rutile germania [P42/mnm, tetragonal], Ag_i by r2SCAN → net atomic charge of Ag from Bader analysis, defect charge state +3 1.16 e, net atomic charge of Ag from Bader analysis, defect charge state +2 0.92 e, net atomic charge of Ag from Bader analysis, defect charge state +1 0.57 e